First-principles data

## SiO$_{2}$(101) (α-cristobalite, 4.9 single silanols/nm²), band of the Si-O stretch of O bonded to B and Si (mixed with the B-Cl stretch of Cl bonded to B; one mode per cell) at the reacting site after the step O-SiMe3* + BCl3 → O-BCl2* + SiMe3Cl (earlier: SiMe3(NMe2) binds at O-H and loses NMe2 as HNMe2), cell covering 1.6 square nanometres
PBEsol results
remark: not checked against measurements; the product may have lower forms
infrared intensity (per cell, field normal to the surface): 0.3 km/mol

## otherwise H-terminated Si(111), band of the antisymmetric deformation of BH3 bonded to Si (the lower in wavenumber of 2 such; one mode per cell) at the reacting site after the step B2H6(g) → BH3* + BH3(g) (at two neighbouring top atoms (bare Si and bare Si)), cell covering 1.2 square nanometres
rev-vdW-DF2 results
remark: not checked against measurements; the product may have lower forms
infrared intensity (per cell, field normal to the surface): 4.0 km/mol

## hydroxylated α-Al$_{2}$O$_{3}$(0001) with a bridging OH density of 15.3 nm⁻², band of the O-H stretch of hydrogen-bonded OH bonded to two Al and Hf (the higher in wavenumber of 2 such; one mode per cell) at the reacting site after the step O-H* + Hf(OMe)4 → O-Hf(OMe)3* + MeOH, cell covering 1.4 square nanometres
PBEsol results
remark: not checked against measurements; the product may have lower forms
infrared intensity (per cell, field normal to the surface): 1.6 km/mol

## bare Mo(110), band of the Mo-F stretch of F bonded to Mo and W (mixed with the W-F stretch of F bonded to Mo and W; 2 modes per cell) at the reacting site after the step WF4* → WF3* + F* (earlier: WF6 dissociates at its bond to F, then the fragment gives F to the face), 1.1 nm² cell
r²SCAN+rVV10 results
remark: not checked against measurements; the product may have lower forms
infrared intensity (per cell, field normal to the surface): 4.9 km/mol